r²SCAN with semicore states run on amorphous In-Ga-Zn oxide (In:Ga:Zn = 1:4:1), O atom (bonded to 3 Ga at 1.84 to 1.98 Å), defect-free, quenched sample 3 (remark: such values missed their lab check; a learned potential made the glass) finished: ¹⁷O quadrupole coupling C_Q (eQV_zz/h) = 5.25 MHz
HSE06 run on O_i near the Al2SiO5/GaN(0001) interface, 1.3 Å into the GaN from interface 2, the N face, (000-1), of GaN against Al2SiO5, bonded to 4 Ga at charge +2, bonded to 3 Ga at charge -2 (remark: one site in one model; includes a wider rearrangement of the stack; this method missed its lab check) finished: effective correlation energy U_eff at charge state 0 = 1.60 eV, effective correlation energy U_eff at charge state -1 = -0.39 eV
rev-vdW-DF2 run on bare Pt(111), ordered monolayer of the sulfonic acid C10H5F17O3S (R-SO3H → RSO3* + ½ H2, R = 1H,1H,2H,2H-perfluorodecyl) (remark: not checked against measurements; a small difference, which magnifies errors; at one density or more, includes a rearrangement of the surface) finished: reaction energy ΔE_r per molecule inserted into the monolayer (from 3.00 to 3.75 molecules/nm², negative if downhill) = -1.2 eV
HSE06 run on orthorhombic HfO2 (Pca2_1, orthorhombic), Hf-site Zr, charge -1, spin 1/2, about C1 symmetry, nucleus: Zr with 7 O at 2.10 to 2.29 Å, part of the defect and with the most spin (remark: not checked against measurements; the electron may be partly the host's own) finished: ⁹¹Zr nuclear quadrupole coupling constant (NQCC) = 33.9 MHz, quadrupolar asymmetry parameter η_Q = 0.08
r2SCAN run on amorphous Ga-Zn oxide (Ga:Zn = 5:1), O atom (bonded to 2 Ga; 1.55 Å from the defect) at interstitial H (charge -1; as a hydroxyl; nearest metals Ga at 2.4 Å, Ga at 2.5 Å, Ga at 2.6 Å, Ga at 2.6 Å and Ga at 2.9 Å) (remark: not checked against measurements; a learned potential made the glass; metals trap two of the electrons; includes a lasting rearrangement of the glass; without the cell's charged background, about 0.2 eV higher per unit of positive charge; with the core hole its sign may differ) finished: O 1s binding energy shift without final-state effects, relative to the O average in the defect-free film = -0.03 eV, initial-state contribution to the O 1s binding energy shift, referenced to the same atom with no defect present = 0.58 eV
r²SCAN on r²SCAN+rVV10 geometries run on ZnO(0001) (wurtzite, hydroxylated, 5.6 bridging OH/nm²), Sn atom (in I3Sn; bonded to 3 I, and to 2 O of the surface) of the adsorbed product of the step O-H* + SnI4 → O-SnI3* + HI, surface concentration Γ = 0.92 nm⁻² (remark: the slab has an unscreened polarization field; the product may have lower forms; less sure, as electrons probably drifted into a level that the hole pulls down) finished: final-state partial charge on Sn from Bader analysis, including the charge of the core hole = 1.86 e, increase in the adsorbate's Bader electron population with the core hole (an overestimate of the charge transfer) = 0.39
RPBE//rev-vdW-DF2 run on C2H5 adsorbed on the (0001) face of ruthenium with an existing adlayer of 1.9 EtCp/nm², 1.59 nm² of surface per periodic cell (remark: the same calculation in rev-vdW-DF2 missed its lab check on clean surfaces) finished: formation energy referenced to gas-phase CH4 and H2 = 2.24 eV
harmonic transition-state theory on RPBE//rev-vdW-DF2 run on the reaction AlH(N(CH3)2)* → AlH* + N(CH3)2* on Al-terminated Ni2Al3(10-11) finished: log10 of the forward rate constant in s⁻¹ at 200 °C = 6.9, log10 of the forward rate constant in s⁻¹ at 300 °C = 8.0, log10 of the forward rate constant in s⁻¹ at 400 °C = 8.8, lg(k_rev/s⁻¹) at 300 °C, site-normalised, unit coverages = 4.9
HSE06 run on three-coordinate Al bonded to three Si atoms in place of a dangling-bond C near the boundary between SiO2 and the ±(0001) faces of 4H-SiC, depth 0.9 Å in the 4H-SiC, SiO2 on C-face (000-1), interface 2 (remark: one site in one model; one charge is only metastable; its depth differs with its charge; this method missed its lab check) finished: trap energy E_T − E_V for the -1/-2 transition, with E_V of 4H-SiC = 3.44 eV
r²SCAN+rVV10 run on amorphous SiO2 with 4.1 OH/nm², band of the Si-O stretch of OH bonded to Si (the higher in wavenumber of 2 such; one mode per cell) at the reacting site before the step O-H* + O-HfCl3* → (O)2HfCl2* + HCl (earlier: HfCl4 binds at O-H and loses Cl as HCl), cell covering 1.5 square nanometres (remark: not checked against measurements; one small patch, and a learned potential made the glass) finished: I_IR per cell (E ⊥ surface) = 6.3 km/mol
RPBE//rev-vdW-DF2 run on reaction Co(acac)3* → Co(CH3C(O)CHC(CH2)O)(acac)2* + H* on Co/Si-terminated CoSi(100) precovered with 3.8 I per nm², 1.56 nm² cell, acac: acetylacetonate (remark: the search may have missed a lower arrangement of the layer) finished: transition-state energy relative to that on the clean surface, both referenced to the gas phase = 1.95 eV
r²SCAN-D4/SMD//B3LYP-D4 run on the aqueous cleavage of the Si-O bond of SiF3-OAl(OH)3⁻ (a cluster model of a silicate of Al) by water, 3 further explicit waters, in pure water, an alternative to the lowest path found, associative path (remark: this method missed its lab check; the metal has fewer neighbors than in many solids, so may react far more easily than its film; the metal may hold too few waters; forms with a further bridge, which can be much lower, were left out) finished: overall free-energy barrier ΔG‡ (25 °C, largest climb from the reactants or any earlier minimum) = 44.2 kJ/mol